First-principles data

Al on the Cd site (site 6 of 6) in trigonal Cd3SSe2 (P3m1) (site fraction 1/18) was studied in PBEsol, where its lattice constant a equals 4.245 Å, its c equals 20.76 Å, its average of the 4 shortest interatomic distances from the doping site equals 2.429 Å and its change in average atomic volume equals -0.267 %. Hf on the Ti site (site 2 of 3) in tetragonal Ti4Nb3Al9 (P4/mmm) (site fraction 1/8) was studied in PBEsol, where its lattice constant a equals 5.623 Å, its c equals 8.153 Å, its average of the 12 shortest interatomic distances from the doping site equals 2.877 Å and its change in average atomic volume equals 1.011 %.